r²SCAN gives monoclinic MgCaPN3 (Cm) (1 + 1 superlattice) a hole mass (harmonic mean over directions) of 2.876 m_e and a median energy of the optical transitions of 8.777 eV.

GGA-PBEsol predicts that Hf2RuRh (P4/mmm) (2 + 2 superlattice) has a volume of 17 Å³/atom.